{"compound": "ZrTi2C2", "space_group": "R-3m, #166", "method": "r2SCAN meta-GGA", "ωp [eV]": 3.23, "root mean square (RMS) electron velocity on the Fermi surface [×10⁵ m/s]": 3.15, "ρλ [×10⁻¹⁶ Ω m²]": 16.3, "lowest plasma frequency ωp [eV]": 2.74, "maximum plasma frequency [eV]": 3.46, "product of bulk resistivity and mean free path (ρ0λ) along the optimal axis [×10⁻¹⁶ Ω m²]": 14.5}
{"compound": "CaFe2P2", "space_group": "I4/mmm, #139", "method": "HSE06 hybrid DFT", "theoretical band gap [eV]": 0.00}